{"compound": "aqueous [WF4(H2O)2]", "system": "octahedral, triplet", "method": "B3LYP-D4/C-PCM with no outer waters", "largest harmonic wavenumber [1/cm]": 3775}
{"compound": "SbOF4(OH)²⁻ ion in water solution", "system": "octahedral, singlet", "method": "B3LYP-D4/C-PCM with no outer waters", "largest harmonic wavenumber [1/cm]": 3770}
{"compound": "[Bi(C2H8N2)2(H2O)4]³⁺(aq)", "system": "distorted dodecahedral, singlet, ligand bound by 4 amine N; ligand, in any protonation state: ethylenediamine", "method": "B3LYP-D4/C-PCM with no outer waters", "largest harmonic wavenumber [1/cm]": 3837}
{"compound": "TeO(C2O4)(OH)4²⁻ ion in water solution", "system": "octahedral, singlet, ligand bound by 1 carboxyl O; ligand, in any protonation state: oxalate", "method": "B3LYP-D4/C-PCM with no outer waters", "largest harmonic wavenumber [1/cm]": 3741}
{"compound": "aqueous-phase [Bi(C6H5O2)(H2O)6]2+", "system": "distorted pentagonal bipyramidal, singlet, ligand bound by 1 phenolic O, protonated at phenolic O; ligand, in any protonation state: catecholate", "method": "B3LYP-D4/C-PCM with no outer waters", "largest harmonic wavenumber [1/cm]": 3833}
{"compound": "[Co(C2H5O7P2)(H2O)3](aq)", "system": "octahedral, quintet, ligand bound by 1 alcohol O and 2 phosphoryl O, protonated at phosphoryl O ×2; ligand, in any protonation state: 1-hydroxyethane-1,1-diphosphonate", "method": "B3LYP-D4/C-PCM with no outer waters", "remark": "a ligand is largely a radical, so the oxidation state is only formal", "largest harmonic wavenumber [1/cm]": 3826}
{"compound": "aqueous [Ru(NH3)2(H2O)4]⁴⁺", "system": "octahedral, triplet", "method": "B3LYP-D4/C-PCM with no outer waters", "largest harmonic wavenumber [1/cm]": 3739}
{"compound": "aqueous-phase [Mn(C2H7NO)2(H2O)2]2+", "system": "distorted octahedral, sextet, ligand bound by 2 alcohol OH and 2 amine N, protonated at coordinated alcohol O ×2; ligand, in any protonation state: ethanolamine", "method": "B3LYP-D4/C-PCM with no outer waters", "largest harmonic wavenumber [1/cm]": 3830}
{"compound": "[As(C2H3O2)2(OH)](aq)", "system": "trigonal pyramidal, singlet, ligand bound by 2 carboxyl O; ligand, in any protonation state: acetate", "method": "B3LYP-D4/C-PCM with no outer waters", "largest harmonic wavenumber [1/cm]": 3746}
{"compound": "aqueous-phase [Te(C4H3O6)(OH)4]−", "system": "octahedral, singlet, ligand bound by 2 alcohol O, protonated at carboxyl O; ligand, in any protonation state: L-tartrate", "method": "B3LYP-D4/C-PCM with no outer waters", "largest harmonic wavenumber [1/cm]": 3726}
{"compound": "[Ca(C6H6O7)(H2O)5](aq)", "system": "dodecahedral, singlet, ligand bound by 1 alcohol OH and 2 carboxyl O, protonated at carboxyl O and coordinated alcohol O; ligand, in any protonation state: citrate", "method": "B3LYP-D4/C-PCM with no outer waters", "largest harmonic wavenumber [1/cm]": 3859}